DFT results

Al4GaAg3La2 (P-4m2) was studied in r2SCAN, where its reflectance at a wavelength of 450 nm equals 53 %, its reflectance at a wavelength of 550 nm equals 53 %, its reflectance at a wavelength of 633 nm equals 56 % and its reflectance at a wavelength of 650 nm equals 55 %.

Within r2SCAN, CuSc4C2S (P-6m2) is found to have a reflectance at a wavelength of 450 nm of 51 %, a reflectance at a wavelength of 550 nm of 47 %, a reflectance at a wavelength of 633 nm of 44 % and a reflectance at a wavelength of 650 nm of 43 %.

Within r2SCAN, Sr2SiN2 (Cmce) is found to have a reflectance at a wavelength of 450 nm of 20 %, a reflectance at a wavelength of 550 nm of 19 %, a reflectance at a wavelength of 633 nm of 17 % and a reflectance at a wavelength of 650 nm of 17 %.

Ga3Zn4AuSr2 (P-4m2) was studied in r2SCAN, where its reflectance at a wavelength of 450 nm equals 54 %, its reflectance at a wavelength of 550 nm equals 65 %, its reflectance at a wavelength of 633 nm equals 64 % and its reflectance at a wavelength of 650 nm equals 63 %.

Sr2Rh2Ga (Immm) was studied in r2SCAN, where its reflectance at a wavelength of 450 nm equals 44 %, its reflectance at a wavelength of 550 nm equals 46 %, its reflectance at a wavelength of 633 nm equals 47 % and its reflectance at a wavelength of 650 nm equals 46 %.

Pd2ThLu (Amm2) was studied in r2SCAN, where its reflectance at a wavelength of 450 nm equals 44 %, its reflectance at a wavelength of 550 nm equals 48 %, its reflectance at a wavelength of 633 nm equals 48 % and its reflectance at a wavelength of 650 nm equals 49 %.

Rh3Np (Pm-3m) was studied in r2SCAN, where its reflectance at a wavelength of 450 nm equals 42 %, its reflectance at a wavelength of 550 nm equals 57 %, its reflectance at a wavelength of 633 nm equals 65 % and its reflectance at a wavelength of 650 nm equals 65 %.

Within r2SCAN, Pt3RuY4 (P4/mmm) is found to have a reflectance at a wavelength of 450 nm of 39 %, a reflectance at a wavelength of 550 nm of 52 %, a reflectance at a wavelength of 633 nm of 60 % and a reflectance at a wavelength of 650 nm of 61 %.

Rh6BaSb4 (P-6m2) was studied in r2SCAN, where its reflectance at a wavelength of 450 nm equals 45 %, its reflectance at a wavelength of 550 nm equals 55 %, its reflectance at a wavelength of 633 nm equals 53 % and its reflectance at a wavelength of 650 nm equals 52 %.

Within r2SCAN+rVV10, Mg2Ra3Sb4 (C2/m) is found to have a reflectance at a wavelength of 450 nm of 40 %, a reflectance at a wavelength of 550 nm of 36 %, a reflectance at a wavelength of 633 nm of 34 % and a reflectance at a wavelength of 650 nm of 34 %.

Within r2SCAN, Ca3Cu4Zn2 (C2/m) is found to have a reflectance at a wavelength of 450 nm of 61 %, a reflectance at a wavelength of 550 nm of 68 %, a reflectance at a wavelength of 633 nm of 72 % and a reflectance at a wavelength of 650 nm of 73 %.

ErLiGe (P-62m) was studied in r2SCAN, where its reflectance at a wavelength of 450 nm equals 54 %, its reflectance at a wavelength of 550 nm equals 47 %, its reflectance at a wavelength of 633 nm equals 51 % and its reflectance at a wavelength of 650 nm equals 50 %.

Within r2SCAN, Sc2AgIn (Fm-3m) is found to have a reflectance at a wavelength of 450 nm of 40 %, a reflectance at a wavelength of 550 nm of 45 %, a reflectance at a wavelength of 633 nm of 49 % and a reflectance at a wavelength of 650 nm of 49 %.

Within r2SCAN, Ga4Pd3RhY2 (P-4m2) is found to have a reflectance at a wavelength of 450 nm of 51 %, a reflectance at a wavelength of 550 nm of 54 %, a reflectance at a wavelength of 633 nm of 65 % and a reflectance at a wavelength of 650 nm of 66 %.

Sn2AuPdLa (I-4m2) was studied in r2SCAN, where its reflectance at a wavelength of 450 nm equals 43 %, its reflectance at a wavelength of 550 nm equals 49 %, its reflectance at a wavelength of 633 nm equals 51 % and its reflectance at a wavelength of 650 nm equals 51 %.

Within r2SCAN, HgPd5P (P4/mmm) is found to have a reflectance at a wavelength of 450 nm of 56 %, a reflectance at a wavelength of 550 nm of 59 %, a reflectance at a wavelength of 633 nm of 59 % and a reflectance at a wavelength of 650 nm of 59 %.

Within r2SCAN, CaLaZn3 (Cmcm) is found to have a reflectance at a wavelength of 450 nm of 59 %, a reflectance at a wavelength of 550 nm of 63 %, a reflectance at a wavelength of 633 nm of 68 % and a reflectance at a wavelength of 650 nm of 69 %.

Within r2SCAN, Pd11Zr9 (I4/m) is found to have a reflectance at a wavelength of 450 nm of 41 %, a reflectance at a wavelength of 550 nm of 44 %, a reflectance at a wavelength of 633 nm of 50 % and a reflectance at a wavelength of 650 nm of 51 %.

Within r2SCAN, Al5Ag4La2 (Fmmm) is found to have a reflectance at a wavelength of 450 nm of 56 %, a reflectance at a wavelength of 550 nm of 59 %, a reflectance at a wavelength of 633 nm of 59 % and a reflectance at a wavelength of 650 nm of 59 %.

Within r2SCAN, Sc2CoAu (P4/mmm) is found to have a reflectance at a wavelength of 450 nm of 44 %, a reflectance at a wavelength of 550 nm of 37 %, a reflectance at a wavelength of 633 nm of 44 % and a reflectance at a wavelength of 650 nm of 44 %.

LaY2P (R-3m) was studied in r2SCAN+rVV10, where its reflectance at a wavelength of 450 nm equals 41 %, its reflectance at a wavelength of 550 nm equals 41 %, its reflectance at a wavelength of 633 nm equals 47 % and its reflectance at a wavelength of 650 nm equals 50 %.

Mg3Sr2Ba (P4/mmm) was studied in r2SCAN, where its reflectance at a wavelength of 450 nm equals 57 %, its reflectance at a wavelength of 550 nm equals 57 %, its reflectance at a wavelength of 633 nm equals 52 % and its reflectance at a wavelength of 650 nm equals 51 %.

Within r2SCAN, HfZr4Rh (C2/m) is found to have a reflectance at a wavelength of 450 nm of 53 %, a reflectance at a wavelength of 550 nm of 57 %, a reflectance at a wavelength of 633 nm of 60 % and a reflectance at a wavelength of 650 nm of 61 %.

Within r2SCAN, Pt2RhFe (P4/mmm) is found to have a reflectance at a wavelength of 450 nm of 67 %, a reflectance at a wavelength of 550 nm of 67 %, a reflectance at a wavelength of 633 nm of 68 % and a reflectance at a wavelength of 650 nm of 68 %.

Within r2SCAN, AlGa2Sc6 (P-62m) is found to have a reflectance at a wavelength of 450 nm of 45 %, a reflectance at a wavelength of 550 nm of 52 %, a reflectance at a wavelength of 633 nm of 56 % and a reflectance at a wavelength of 650 nm of 56 %.

Within r2SCAN, AlIn3 (P4/mmm) is found to have a reflectance at a wavelength of 450 nm of 93 %, a reflectance at a wavelength of 550 nm of 93 %, a reflectance at a wavelength of 633 nm of 93 % and a reflectance at a wavelength of 650 nm of 92 %.

Within r2SCAN, Pt8Si2B (C2/m) is found to have a reflectance at a wavelength of 450 nm of 57 %, a reflectance at a wavelength of 550 nm of 62 %, a reflectance at a wavelength of 633 nm of 61 % and a reflectance at a wavelength of 650 nm of 61 %.

Pt5Sc (Cmmm) was studied in r2SCAN, where its reflectance at a wavelength of 450 nm equals 59 %, its reflectance at a wavelength of 550 nm equals 59 %, its reflectance at a wavelength of 633 nm equals 60 % and its reflectance at a wavelength of 650 nm equals 60 %.

Ir5GaAl4 (P4/mmm) was studied in r2SCAN, where its reflectance at a wavelength of 450 nm equals 41 %, its reflectance at a wavelength of 550 nm equals 43 %, its reflectance at a wavelength of 633 nm equals 47 % and its reflectance at a wavelength of 650 nm equals 47 %.

Within r2SCAN+rVV10, In3SnBi2 (C2/c) is found to have a reflectance at a wavelength of 450 nm of 78 %, a reflectance at a wavelength of 550 nm of 76 %, a reflectance at a wavelength of 633 nm of 76 % and a reflectance at a wavelength of 650 nm of 76 %.

PtLaGe2 (Cmcm) was studied in r2SCAN, where its reflectance at a wavelength of 450 nm equals 44 %, its reflectance at a wavelength of 550 nm equals 47 %, its reflectance at a wavelength of 633 nm equals 48 % and its reflectance at a wavelength of 650 nm equals 48 %.

Within r2SCAN, CuY2As2 (P63/mmc) is found to have a reflectance at a wavelength of 450 nm of 38 %, a reflectance at a wavelength of 550 nm of 49 %, a reflectance at a wavelength of 633 nm of 47 % and a reflectance at a wavelength of 650 nm of 48 %.